According to HSE06-D3(BJ)//r²SCAN+rVV10, the reaction Zr(NMe2)3* + F* + HNMe2(g) → Zr(NMe2)4* + HF(g) at a top Zr atom (originally bonded to 6 F; already out on the surface, 6.4 Å from its lattice site) on F-terminated m-ZrO₂(1̄11) (18.0 F nm⁻²) (on a reconstructed surface, cell area 1.33 nm²) (remark: not checked against measurements; includes a rearrangement of the surface; the surface has many rebuilt forms, and lower ones may exist; the surface is metastable, as it has a lower form) has a reaction energy of the ligand's uptake of 0.81 eV.